Computed values

## monoclinic NbTi3O8 (space group P2/m)
rev-vdW-DF2 results
remark: doubtful: it includes the strain energy of another functional's geometry
ΔHf: -3.1 eV atom⁻¹

## rhombohedral Zn2SnGeO6 (space group R3)
DFT-r2SCAN results
remark: doubtful: it includes the strain energy of another functional's geometry
ΔHf: -1.7 eV atom⁻¹